Simulation summary

At the r2SCAN molecular dynamics level, one impact of a neutral 15 eV Ar atom on restructured amorphous Si3N4 with fluorine and NH (perpendicular incidence, path 1.77 Å from H lying 0.7 Å above the top and 1.30 Å from N lying at the top itself, slab temperature 0 K, depths referenced to the highest host atom, positive downward) (remark: one trajectory, not a mean; a learned potential made the glass) shows a ΔE_pot(t = 55.3 fs) of 8.02 eV, a ΔE_pot(t = 76.3 fs) of 7.30 eV, a ΔE_pot(t = 118.3 fs) of 7.18 eV, a ΔE_pot(t = 137.8 fs) of 7.11 eV, a ΔE_pot(t = 157.3 fs) of 6.66 eV and a ΔE_pot(t = 196.3 fs) of 5.69 eV.
According to r2SCAN molecular dynamics, one impact of a neutral 50 eV Ar atom on Si(111), with one H on each top Si atom, after 5.2 exchanges per nm² of H for Cl (incident along the normal, on a line that passes 1.16 Å from Cl 2.0 Å above the top and 1.16 Å from Si 0.1 Å below the top, slab at 0 K, depths below the host's highest atom, negative above it) (remark: one trajectory, not a mean) has a ΔE_pot(t = 0.8 fs) of -0.01 eV, a ΔE_pot(t = 5 fs) of 0.06 eV, a ΔE_pot(t = 9.2 fs) of 0.84 eV, a ΔE_pot(t = 13.5 fs) of 4.91 eV, a ΔE_pot(t = 18.1 fs) of 12.80 eV and a ΔE_pot(t = 19.1 fs) of 13.43 eV.
At the r2SCAN molecular dynamics level, the recoil ejection of S from the surface of rearranged form of bare monoclinic HfO2(001), then modified (O replaced by S: 2.8 per nm²) (kick along the outward normal to the S atom, which has 2 S-Hf bonds to the surface and is outermost, 1.06 nm² cell at 0 K, one trajectory after a recoil of 8.662 eV) shows a ΔE_pot(t = 7.59 fs) of 0.93 eV, a ΔE_pot(t = 15.97 fs) of 2.91 eV, a ΔE_pot(t = 24.22 fs) of 4.63 eV, a ΔE_pot(t = 36.74 fs) of 6.27 eV, a ΔE_pot(t = 53.17 fs) of 7.07 eV and a ΔE_pot(t = 71.17 fs) of 7.52 eV.